First-principles data

AlAs3In5Sb3 (P3m1) was studied in r²SCAN+rVV10, where its formation enthalpy equals -0.27 eV atom⁻¹.
Within MACE-MPA-0 (machine-learned potential), Bi2MgRb2Sr (P-4m2) is found to have a formation enthalpy of -0.55 eV atom⁻¹.
Within r2SCAN, CdPbSTe (Cm) is found to have a formation enthalpy of -0.54 eV atom⁻¹.
inverse Heusler Fe2GaNi was studied in HSE06, where its formation enthalpy equals -0.18 eV atom⁻¹.
Mo2Se5Te3W2 (P3m1) was studied in revTPSS (remark: doubtful: it includes the strain energy of another functional's geometry), where its formation enthalpy equals -0.44 eV atom⁻¹.
Within RPA@r²SCAN, CsInS2 (R-3m) is found to have a formation enthalpy of -1.16 eV atom⁻¹.
Within N12, Nb2W3Mo4 (P-3m1) is found to have a formation enthalpy of -0.09 eV atom⁻¹.
kesterite-type Ag2GeSe4Zn was studied in r2SCAN, where its formation enthalpy equals -0.40 eV atom⁻¹.
Au2GeS4Si (Fmm2) was studied in PBEsol, where its formation enthalpy equals -0.20 eV atom⁻¹.
Measurements on Mo2N (phase not stated) find a formation enthalpy of -19.5 kcal/mol, or -0.282 eV/atom (298.15 K, combustion calorimetry). Within LDA, dimolybdenum nitride (R-3m) is found to have a formation enthalpy of -0.55 eV atom⁻¹.
Within SOGGA, AlInGa4P4Sb2 (P1) is found to have a formation enthalpy of -0.22 eV atom⁻¹.
Within r2SCAN, hafnium germanate (Pmmm) is found to have a formation enthalpy of -2.66 eV atom⁻¹.